Within r2SCAN ΔSCF on r2SCAN+rVV10 geometries, a Si atom (in Cl3Si; bonded to 3 Cl, and to S of the surface) of reacted SiCl4 (split into Cl3Si (on S and Zn) and Cl (on Zn)) on bare zinc-blende ZnS(110) (coverage 0.82 per nm²) (remark: not checked against measurements; other products may be lower) is found to have a Si 2p3/2 CLS relative to Si coordinated to 4 Cl in an isolated SiCl<sub>4</sub> molecule of -2.13 eV, a Si 2p3/2 binding-energy shift excluding final-state relaxation, relative to Si coordinated to 4 Cl in gaseous SiCl<sub>4</sub> of -0.64 eV and a final-state term of ΔBE(Si 2p3/2) vs. gas-phase SiCl<sub>4</sub> (reference Si bonded to 4 Cl) of -1.49 eV.
A Si atom (bonded to 2 N and 2 C) of intact adsorbed SiMe2(NMe2)2 on clean m-HfO<sub>2</sub>(001) (θ = 0.95 nm⁻²) was studied in HSE06 ΔSCF on r2SCAN+rVV10 geometries (remark: not checked against measurements; the surface is metastable, as it has a lower form; a bond of the surface opens), where its Si 2p3/2 BE shift vs. Si bonded to 2 N and 2 C in Me2Si(NMe2)2(g) equals 0.86 eV.
A Si atom (in C3H9Si; bonded to 3 C, and to Al of the surface) of the adsorbed product of the step SiHMe3 → SiMe3* + H* on bare Al(111) slab (θ = 0.91 nm⁻²) was studied in RPBE ΔSCF on r2SCAN+rVV10 geometries (remark: not checked against measurements; the product may have lower forms), where its core-level Si 2p3/2 binding-energy shift (relative to Si bonded to H and 3 C in gaseous SiHMe3, after adding the adsorbate-free surface's work function) equals -2.58 eV.
Within PBEsol ΔSCF on r2SCAN+rVV10 geometries, a Si atom (in Cl2Si; bonded to 2 Cl, and to 3 Pd of the surface) of reacted SiH2Cl2 (split into Cl2Si (on Pd) and 2 × H (on Pd)) on bare Pd(111) slab (θ = 0.95 nm⁻²) (remark: not checked against measurements; other products may be lower) is found to have a vacuum-referenced Si 2p3/2 binding-energy shift (work function of the adsorbate-free surface added) vs. gas-phase SiH<sub>2</sub>Cl<sub>2</sub> (Si bonded to 2 H and 2 Cl) of -2.70 eV.